amorphous SiO₂ with an amorphous Hf₀.₅Zr₀.₅O₂ overlayer, Zr atom (bonded to 7 O at 2.04 to 2.36 Å; 0.3 Å into the amorphous Hf0.5Zr0.5O2 from the interface) in a stack by HSE06 ΔSCF (remark: atoms' shifts narrowly missed their lab check; one small model of the interface) → Zr 3d binding energy shift relative to the average inside the amorphous Hf₀.₅Zr₀.₅O₂ 0.85 eV